DFT results

InAl2N3 (P3m1), neutral N vacancy (site 1 of 6), 36-atom cell
functional: r²SCAN
remark: doubtful
total magnetization of the cell: 0.125 Bohr magnetons
largest single-site spin moment (m_max): 0.020 Bohr magnetons

Li3Mo2AlO6 (C2/m), (100) surface, 9.0 Å film
functional: LDA
DOS near EF (about ±0.2 eV): 0.340 states/eV per atom

In3P2As (Cm)
functional: GGA-PBE
remark: doubtful: it includes the strain energy of another functional's geometry
formation energy from the elements: -0.23 eV per atom

GeTiO3, bismuth dopant on a germanium site in a sheet, site fraction 1/6
functional: LDA
calculated max. energy gap near EF: 1.587 eV
calculated highest occupied to lowest unoccupied eigenvalue gap: 0.039 eV

PI3 (R-3)
functional: PBE+D3(BJ)
lattice parameter a: 7.000 Å
lattice constant c: 20.43 Å

Y2C electride (R-3m)
functional: LDA
DOS near EF (about ±0.2 eV): 0.954 states/eV per atom
⟨vF⟩: 2.148 10⁵ m/s

Ru2IrAg (Pmmm)
functional: GGA-PBE
lattice parameter a: 2.715 Å
b-axis lattice constant: 3.900 Å
lattice constant c: 5.640 Å
theoretical density: 13.96 g/cm3
average nearest-neighbor distance: 2.635 Å
shortest interatomic contact: 2.563 Å

1T-PdTe2, (11-20) face, 4.0-Å-thick slab
functional: r²SCAN
remark: doubtful: it includes the strain energy of another functional's geometry
surface formation energy: 0.49 J m⁻²